First-principles data

Task: estimate the DFT-PBE result for the (100) facet of SnGe in #69 (5.5 Å film).
Answer: surface energy 0.4 J/m²